DFT results

Within r2SCAN, Pb2Sn2S3Te in Cm is found to have an onset of strong absorption (10 per μm) of 1.395 eV, a reflectance at 589 nm of 50.27 %, a refractive index at 589 nm of 5.085, an extinction coefficient at 589 nm of 1.968, a refractive index at 193 nm of 1.069 and an extinction coefficient at 193 nm of 1.793. intermetallic Pt4NiAl2Ru3 in Amm2 was studied in MACE-MPA-0 (machine-learned potential), where its lowest optical phonon at the zone centre (negative if imaginary) equals 65.61 cm⁻¹. Within rev-vdW-DF2, TiSn3S8 (titanium tin sulfide) in P3m1 is found to have a calculated band gap of 0.52 eV. Cd3NbAu4 in P4/mmm was studied in PET-MAD-S 1.6 (machine-learned potential) (remark: without LO-TO splitting), where its highest zone-center phonon frequency equals 179 cm⁻¹. HfSn2Se6 (hafnium tin selenide) in R-3 was studied in r2SCAN+rVV10, where its calculated smallest direct gap equals 0.821 eV. Within HSE06, AgCuInGaSe4 in I-4 is found to have a calculated band gap of 1.07 eV. W2RuCo3 in R-3m was studied in SCAN, where its net magnetic moment equals 0.84 μB per atom. FeNbO3 (iron niobium oxide) in R-3 was studied in r2SCAN, where its net magnetic moment equals 0.60 μB per atom. Within SOGGA, intermetallic Ta5Nb3 in P4/mmm (under biaxial strain of +1.5% in the (001) plane) is found to have a volume of 17.8 Å³ per atom. Within LDA, C16H8Br2As2O2 in P21/c (remark: doubtful: the cells may differ in a second way, such as a distortion that only some of them made, so their differences needn't come from the stated change) is found to have a mean electron effective mass of 4.14 electron masses. Within HSE06, BaYSe2F in P4/mmm is found to have a calculated band gap of 2.40 eV. Within PET-OMat-S (machine-learned potential), Mg4La4Zn3CdIn4 in P-43m is found to have a formation energy of -0.38 eV per atom.